DFT results

According to revTPSS, PrAlO3 (R-3c) (remark: 4f levels left out) has a calculated minimum vertical gap between the valence and conduction bands of 4.04 eV.
At the optB88-vdW level, B20 GaPd shows a longitudinal velocity of sound of 4.41 km s⁻¹, a transverse sound velocity v_t of 2.22 km s⁻¹ and a Debye temperature of 298 K.